- reaction Ru(dmbd)(CO)2* → Ru(CO)2* + dmbd* on Al/Ru-terminated RuAl(110), dmbd: 2,3-dimethylbutadiene: rev-vdW-DF2 (remark: the saddle is mainly another motion than the bond's breaking) transition-state Ru–C bond length for the bond being broken 2.15 Å, magnitude of the imaginary frequency at the transition state in the rigid-slab approximation 64 cm^-1, net charge on the adsorbate at the saddle point (Bader partitioning) -2.26 e, ZPVE correction to the forward barrier height -0.06 eV